Computed values

We ran r²SCAN+rVV10 on GaSe2 (P1) (at 300 K) and found that its frequency below which heat is carried in 100 nm grains (50%) is 50 cm-1 and its frequency below which heat is carried in 100 nm grains (90%) is 100 cm-1.

When NiSi3P4 (I-42m, No. 121) (at 600 K) is calculated with r2SCAN, the frequency below which heat is carried in 100 nm grains (50%) is 116 cm-1 and the frequency below which heat is carried in 100 nm grains (90%) is 225 cm-1.

When La2SiO4(CO3) (P-1) (at 600 K) is calculated with r2SCAN, the frequency below which heat is carried in 100 nm grains (50%) is 67 cm-1 and the frequency below which heat is carried in 100 nm grains (90%) is 407 cm-1.

When zinc hexafluorotitanate (R-3, No. 148) (at 300 K) is calculated with r2SCAN, the frequency below which heat is carried in 100 nm grains (50%) is 72 cm-1 and the frequency below which heat is carried in 100 nm grains (90%) is 307 cm-1.

We ran r2SCAN on SrCu2Te2O6Cl2 (P2_1, No. 4) (at 300 K) and found that its frequency below which heat is carried in 100 nm grains (50%) is 40 cm-1 and its frequency below which heat is carried in 100 nm grains (90%) is 132 cm-1.

When SrSc4Si5O17 (P21/m) (at 600 K) is calculated with r2SCAN, the frequency below which heat is carried in 100 nm grains (50%) is 75 cm-1 and the frequency below which heat is carried in 100 nm grains (90%) is 377 cm-1.

We ran r²SCAN+rVV10 on ScCuTe2 (C2/m, No. 12) (at 300 K) and found that its frequency below which heat is carried in 100 nm grains (50%) is 45 cm-1 and its frequency below which heat is carried in 100 nm grains (90%) is 185 cm-1.

We ran r²SCAN+U on Sr2MnGaO5 (Ima2) (at 600 K) and found that its frequency below which heat is carried in 100 nm grains (50%) is 71 cm-1 and its frequency below which heat is carried in 100 nm grains (90%) is 374 cm-1.

When Sr2FeCrAsO3 (P4/nmm) (at 600 K) is calculated with r2SCAN, the frequency below which heat is carried in 100 nm grains (50%) is 75 cm-1 and the frequency below which heat is carried in 100 nm grains (90%) is 282 cm-1.

We ran r2SCAN on Bi2MoO6 (Pca21) (at 300 K) and found that its frequency below which heat is carried in 100 nm grains (50%) is 81 cm-1 and its frequency below which heat is carried in 100 nm grains (90%) is 496 cm-1.

We ran r2SCAN on sodium gallate (R-3m, No. 166) (at 300 K) and found that its frequency below which heat is carried in 100 nm grains (50%) is 144 cm-1 and its frequency below which heat is carried in 100 nm grains (90%) is 290 cm-1.

We ran r²SCAN+rVV10 on MgSrBaTe3 (Pnma, No. 62) (at 600 K) and found that its frequency below which heat is carried in 100 nm grains (50%) is 38 cm-1 and its frequency below which heat is carried in 100 nm grains (90%) is 90 cm-1.